Calculated properties

DFT-r2SCAN gives F on O's site next to La on Zr's site in monoclinic ZrO2 [P21/c] (charge 0, on the O site with 3 Zr at 2.05 to 2.16 Å, atom: F with 2 Zr at 2.19 Å, 1 La at 2.46 Å and 6 O at 2.65 to 2.78 Å, part of the defect) a Bader charge of F (ground state) of -0.80 e.

HISS gives Ga_Si defect near the interface between amorphous SiO2 and the amorphous InGaZnO4 beneath it (1.3 Å into the amorphous SiO2 from interface 1, at a site bonded to 4 O, Fermi level at the VBM of amorphous InGaZnO4, against α-Ga and Si) (remark: one site in one model; a hybrid's energy for a metal is a doubtful reference; not checked against measurements) a formation energy (charge +1) of 4.69 eV, a formation energy (charge 0) of 6.26 eV and a formation energy (charge -1) of 7.17 eV.

RPBE on rescaled r2SCAN geometries gives the Ir-C pair (Ir on Cu's site and interstitial C) in Cu [Fm-3m] (108-site supercell, 3.16 Å apart, sharing 3 host neighbours, C beside 6 Cu) (remark: not checked against measurements) a binding energy (positive if they attract) of -0.104 eV.

binary-encounter-Bethe (BEB) theory on G0W0 levels//ωB97X-D3(BJ) predicts that gaseous SiOCl(OH) (name: chloro(hydroxo)oxosilicon) (remark: this method missed its lab check) has a peak total electron-impact ionization cross section of 9.22 Å².